Q: What does AM05 give for Rb (rubidium) (I4/mmm, no. 139)?
A: The energy relative to bcc is 0.00 meV/atom.

Q: What does WC give for hcp potassium (P6<sub>3</sub>/mmc, no. 194) (remark: doubtful: it includes the strain energy of another functional's geometry)?
A: The energy relative to bcc is 2.04 meV/atom.